Computed values

According to r2SCAN+rVV10, Cs₃TaCl₇ [P4/mbm] has an average Bader charge of Cs of 0.88 e, an average Bader charge of Ta of 2.30 e and an average Bader charge of Cl of -0.71 e.
At the DFT-r2SCAN level, Ca3Cu4 [Cmcm] shows an average Bader charge of Ca of 1.29 e and an average Bader charge of Cu of -0.97 e.
At the DFT-r2SCAN level, CeCr₂IO₈ [Cmmm] shows an average Bader charge of Ce of 2.40 e, an average Bader charge of Cr of 1.90 e, an average Bader charge of I of 3.04 e and an average Bader charge of O of -1.16 e.
At the DFT-r2SCAN level, VPN₃ [Amm2] shows an average Bader charge of V of 1.95 e, an average Bader charge of P of 3.60 e and an average Bader charge of N of -1.85 e.
At the DFT-r2SCAN level, BaMg₆Ge₂ [P4/mmm] shows an average Bader charge of Ba of 1.21 e, an average Bader charge of Mg of 0.57 e and an average Bader charge of Ge of -2.30 e.
At the r2SCAN+rVV10 level, C4H7N9 [P21/c] shows an average Bader charge of C of 0.95 e, an average Bader charge of H of 0.16 e and an average Bader charge of N of -0.54 e.
At the DFT-r2SCAN level, CdReF₆ [R3̄] shows an average Bader charge of Cd of 1.57 e, an average Bader charge of Re of 2.57 e and an average Bader charge of F of -0.69 e.
According to DFT-r2SCAN, Zn₉GaAl₂ [P4/mmm] has an average Bader charge of Zn of -0.15 e, an average Bader charge of Ga of -0.12 e and an average Bader charge of Al of 0.73 e.
At the r2SCAN+rVV10 level, Ca₃In₅Br₁₂ [P6̄2m] shows an average Bader charge of Ca of 1.55 e, an average Bader charge of In of 0.82 e and an average Bader charge of Br of -0.73 e.
At the r2SCAN+U level, Li₄CrAsO₆ [C2] shows an average Bader charge of Li of 0.90 e, an average Bader charge of Cr of 1.83 e, an average Bader charge of As of 2.80 e and an average Bader charge of O of -1.37 e.
According to DFT-r2SCAN, VIr₂Pd [Amm2] has an average Bader charge of V of 1.37 e, an average Bader charge of Ir of -0.54 e and an average Bader charge of Pd of -0.30 e.
At the DFT-r2SCAN level, SrPtAuGa₂ [P4/nmm] shows an average Bader charge of Sr of 1.45 e, an average Bader charge of Pt of -1.43 e, an average Bader charge of Au of -0.86 e and an average Bader charge of Ga of 0.42 e.
According to DFT-r2SCAN, TiNb2Al2 [P4/mbm] has an average Bader charge of Ti of 1.09 e and an average Bader charge of Nb of -0.04 e.
According to r2SCAN+U, Li₂Ni(CO₃)₂ [P2₁/c] has an average Bader charge of Li of 0.92 e, an average Bader charge of Ni of 1.35 e, an average Bader charge of C of 2.36 e and an average Bader charge of O of -1.32 e.
At the r2SCAN+U level, NiScF₆ [R3̄] shows an average Bader charge of Ni of 1.95 e, an average Bader charge of Sc of 2.28 e and an average Bader charge of F of -0.71 e.
According to DFT-r2SCAN, HfTiMn [Amm2] has an average Bader charge of Hf of 0.78 e, an average Bader charge of Ti of 0.35 e and an average Bader charge of Mn of -1.13 e.
According to DFT-r2SCAN, Mg₂IrPd [P4/mmm] has an average Bader charge of Mg of 1.60 e, an average Bader charge of Ir of -1.97 e and an average Bader charge of Pd of -1.24 e.
According to r2SCAN+rVV10, Tl₄Se₂S [Cmcm] has an average Bader charge of Tl of 0.59 e, an average Bader charge of Se of -0.78 e and an average Bader charge of S of -0.81 e.
According to r2SCAN+U, In₃UBr₇ [P1] has an average Bader charge of In of 0.75 e, an average Bader charge of U of 2.26 e and an average Bader charge of Br of -0.64 e.
At the DFT-r2SCAN level, Sc₁₁Mg₉Zn₄ [Cmmm] shows an average Bader charge of Sc of 1.11 e and an average Bader charge of Zn of -2.60 e.
At the DFT-r2SCAN level, Mn₃Ga [P4mm] shows an average Bader charge of Mn of 0.18 e and an average Bader charge of Ga of -0.55 e.
At the r2SCAN+rVV10 level, K₃SbSe₃ [P2₁3] shows an average Bader charge of K of 0.80 e, an average Bader charge of Sb of 0.81 e and an average Bader charge of Se of -1.07 e.
At the DFT-r2SCAN level, LiSr2Pt4Ge3 [P-4m2] shows an average Bader charge of Li of 0.85 e, an average Bader charge of Sr of 1.43 e, an average Bader charge of Pt of -1.11 e and an average Bader charge of Ge of 0.24 e.
According to DFT-r2SCAN, BaAuAl₆ [P4/mmm] has an average Bader charge of Ba of 1.10 e, an average Bader charge of Au of -3.49 e and an average Bader charge of Al of 0.40 e.
According to DFT-r2SCAN, BaCa₂Ag₂ [Cmc2₁] has an average Bader charge of Ba of 1.12 e, an average Bader charge of Ca of 1.20 e and an average Bader charge of Ag of -1.76 e.
At the r2SCAN+rVV10 level, K5AgCl6 [C2/m] shows an average Bader charge of K of 0.84 e, an average Bader charge of Ag of 0.62 e and an average Bader charge of Cl of -0.81 e.
At the r2SCAN+rVV10 level, Tl₂RaS₂ [R3̄m] shows an average Bader charge of Tl of 0.48 e, an average Bader charge of Ra of 1.47 e and an average Bader charge of S of -1.21 e.
At the DFT-r2SCAN level, BaCu₃Sb₂ [C2/m] shows an average Bader charge of Ba of 1.27 e, an average Bader charge of Cu of 0.00 e and an average Bader charge of Sb of -0.63 e.
At the DFT-r2SCAN level, Y2Ir2O7 [Fd-3m] shows an average Bader charge of Y of 2.26 e, an average Bader charge of Ir of 1.80 e and an average Bader charge of O of -1.16 e.
At the r2SCAN+U level, V₃F₁₀ [Pmma] shows an average Bader charge of V of 2.27 e and an average Bader charge of F of -0.68 e.
At the r2SCAN+rVV10 level, Sc₃CI₅ [P1̄] shows an average Bader charge of Sc of 1.64 e, an average Bader charge of C of -1.54 e and an average Bader charge of I of -0.68 e.
According to DFT-r2SCAN, Ba3Rh4Zn4 [I-43m] has an average Bader charge of Ba of 1.18 e, an average Bader charge of Rh of -0.79 e and an average Bader charge of Zn of -0.09 e.